{"formula": "Al1 Ga1 Se5", "sg": "I-4", "xc": "r2SCAN+D3(BJ)-ATM", "remark": "doubtful", "directional harmonic mean hole mass ⟨1/m_h*⟩⁻¹ [m0]": 0.663}